Computed values

compound & symmetry & case & functional & remark & result \\
\hline
monoclinic zirconium dioxide & P2$_1$/c & Ti on the Zr site neighboring F on the O site, charge 0, spin 1/2, on the O site with 3 Zr at a mean 2.09 Å, about C1 symmetry, nucleus: Zr with 7 O at 2.06 to 2.29 Å, 3.38 Å from the atom with the most spin & DD-PBE0 on HSE06 geometries & not checked against measurements & quadrupole interaction constant eQV_zz/h for zirconium-91 -20.9 MHz \\
HfZrO4 & Pc & Al on Hf's site next to N on O's site, polar orthorhombic phase, Hf and Zr in alternate (001) planes, charge +3, spin 1/2, on the O site with 2 Hf and 1 Zr at a mean 2.11 Å, about C1 symmetry, nucleus: Zr with 7 O at 2.09 to 2.28 Å, 3.19 Å from the atom with the most spin & PBEsol on HSE06 geometries & - & quadrupole interaction constant eQV_zz/h for zirconium-91 -30.4 MHz; net unpaired spin inside the atomic Voronoi polyhedron 0.008 electrons \\